TM gives Cu4MnTe2Se2 (C2) (remark: doubtful: it includes the strain energy of another functional's geometry) an energy of mixing from Cu4MnSe4 and Cu4MnTe4 in the I-42m structure of 1.599 meV/atom.